Calculated properties

| Formula | Symmetry | Case | Method | (0/-1) CTL above the VBM [eV] | (0/-1) CTL below the CBM [eV] |
|---|---|---|---|---|---|
| BaMgBiF | P4/nmm, tetragonal | cobalt-for-magnesium substitution (CoMg) | r2SCAN+rVV10 with HSE06 band edges | 0.64 | 0.86 |